Calculated properties

monoclinic HfO₂ (1̄11) surface after fluorination (18.3 × 10¹⁴ F atoms/cm²), surface F atom (bonded to Hf, and to Zr of the adsorbate; level with the adsorbate-free surface's top heavy atom) beside intact adsorbed ZrCp(NMe2)3, coverage 0.76 × 10¹⁴ cm⁻² by PBEsol ΔSCF on r²SCAN+rVV10 geometries (remark: its lab check passed, but had no case like this; the surface is metastable, as it has a lower form; partly dissociated, with a bond stretched by over 18%; a bond of the surface opens) => binding energy Eb of the fluorine 1s level with respect to the vacuum level of the surface without adsorbates (calibrated to one measured line) 691.95 eV